Calculated properties

Compound; Space group; System; Method; Remark; Result
cubic La-In compound LaIn3; Pm-3m; -; PBEsol; -; "near-Fermi-level density of states (DOS, window half-width ≈ 0.2 eV) 0.537 states/eV per atom; G_VRH 33.03 GPa; modulus of elasticity (Hill average) 83.47 GPa; single-crystal elastic constant C11 97.82 GPa; single-crystal elastic constant C12 39.39 GPa; single-crystal elastic constant C44 35.85 GPa"
trigonal TaV2CN2; P3m1; -; PBE; -; near-Fermi-level density of states (DOS, window half-width ≈ 0.2 eV) 0.504 states/eV per atom
Ti2CSn MAX phase; P63/mmc; +1% uniaxial strain along [0001]; PW91; -; near-Fermi-level density of states (DOS, window half-width ≈ 0.2 eV) 0.470 states/eV per atom
trigonal BV2; P-3m1; keeping the CV2 lattice; LDA (VWN); -; "near-Fermi-level density of states (DOS, window half-width ≈ 0.2 eV) 0.682 states/eV per atom; average electron speed at the Fermi level 3.373 10⁵ m/s"
CuAl4; I4/mmm; -; PBEsol; -; "near-Fermi-level density of states (DOS, window half-width ≈ 0.2 eV) 0.346 states/eV per atom; orientationally averaged unscreened plasma frequency 9.280 eV; free-carrier plasma energy in the ab plane 9.742 eV; orientationally averaged ρλ figure of merit 7.152 10⁻¹⁶ Ω m²; resistivity–mean free path product in the basal plane 6.645 10⁻¹⁶ Ω m²"
tetragonal Ti-Cd compound Ti2Cd; I4/mmm; -; vdW-DF-C09; -; "near-Fermi-level density of states (DOS, window half-width ≈ 0.2 eV) 0.636 states/eV per atom; average electron speed at the Fermi level 2.859 10⁵ m/s"
SrZn2Sb2; P-3m1; +1.5% biaxial strain in the (0001) plane; r2SCAN; doubtful; near-Fermi-level density of states (DOS, window half-width ≈ 0.2 eV) 0.030 states/eV per atom
hexagonal CdSe (cadmium selenide); P6_3/mmc; -; AM05; -; near-Fermi-level density of states (DOS, window half-width ≈ 0.2 eV) 0.064 states/eV per atom